{"formula": "Ruddlesden–Popper Nb₂SrLi₂O₇", "sg": "I4/mmm", "case": "-0.5% (001) biaxial strain", "xc": "PBEsol", "strain-induced change in total energy [meV/atom]": 0.659, "mean biaxial stress (tension positive) [GPa]": -1.719}